Formula  Space group  System  Theory  Result
Pt2NiCu3  I41/amd  -  optPBE-vdW  electronic density of states near the Fermi level (within about 0.4 eV) 0.907 states/eV per atom
Bf-titanium monoboride(100) surface  -  4.9 Å thick  r2SCAN  E_surf 3.46 J m-2